Calculated properties

## Ir2CuZn5 (space group I4/mmm)
r2SCAN results
crystal density: 12.10 g/cm^3
average nearest-neighbor distance: 2.652 angstrom
a: 5.346 angstrom
unit-cell edge length c: 7.439 angstrom
average Ir-site bond length (12 nearest neighbors): 2.659 angstrom

## RuNiRh (space group I4mm)
r2SCAN results
crystal density: 11.49 g/cm^3
average nearest-neighbor distance: 2.568 angstrom
a: 2.653 angstrom
unit-cell edge length c: 10.78 angstrom
average Rh-site bond length (12 nearest neighbors): 2.634 angstrom